Crystal	Method	Minimum distance across the interface d_min [angstrom]	Interfacial dipole [eV]
Ag(100) (Fm-3m) grown on Mg3P2(110) (Ia-3)	r2SCAN+rVV10	2.45	0.342
Pnma NiGe(001) on Immm CsS(010)	r2SCAN+rVV10	2.44	1.58
Al(100) (Fm-3m) grown on GaO2H(100) (Pnma)	r2SCAN+rVV10	1.77	0.468
Ti2AlC(0001) (P6_3/mmc) grown on Ca2Ga2O5(010) (Ima2), lattice match 2	r2SCAN+rVV10	1.94	1.20